Computed values

Q: What does r²SCAN give for (111) cleavage through a layer of substitutional Si on Cu sites in Cu (Fm3̄m, #225) (4.52 Si per nm² or 1 per 4 primitive cells of the plane, neutral cell, cut between atomic planes 2.06 Å apart) (remark: this method missed its lab check)?
A: The change in the relaxed work of separation per Si atom (its segregation energy from the crystal to the new surface, negative if it embrittles) is -0.48 eV and the relative change in the relaxed work of separation (from the pure crystal's) is -11.1 %.